Q: What does DFT-HSE06 give for β-Li3N in P63/mmc?
A: The calculated direct gap Eg^dir is 3.34 eV.

Q: What does r2SCAN+rVV10 give for CuGaMg2S4 in #82?
A: The calculated V(dE_g/dV) is -5.78 eV, the bandgap shift per unit pressure is 79.0 meV per GPa and the calculated dE_g^dir/d ln V is -5.78 eV.

Q: What does DFT-PBE give for FeV(BO3)2 in R-3?
A: The V/N is 9.2 Å³ per atom.

Q: What does DFT-r2SCAN give for LiMn2O8P2 in #1?
A: The V/N is 10.7 Å³ per atom.